Simulation summary

monoclinic Y2OS2 [P2_1/c] was studied in r2SCAN+D4, where its crystallographic density Dx equals 4.47 g/cm^3 and its energy above the convex hull of competing phases equals 4 meV per atom.
Within r2SCAN+rVV10, LiGa(CO3)2 [R-3] is found to have a crystallographic density Dx of 3.70 g/cm^3, an energy above the convex hull of competing phases of -58 meV per atom and a cohesion energy of 5.52 eV/atom.
Within r2SCAN meta-GGA, TaNbV [Fmm2] is found to have a crystallographic density Dx of 10.72 g/cm^3, an energy above the convex hull of competing phases of 107 meV per atom, a cohesion energy of 6.32 eV/atom and a total DOS at the Fermi energy of 1.02 per eV per atom.
MgZn2P2 [P-3m1] was studied in r2SCAN meta-GGA, where its crystallographic density Dx equals 4.17 g/cm^3, its energy above the convex hull of competing phases equals -28 meV per atom and its cohesion energy equals 2.77 eV/atom.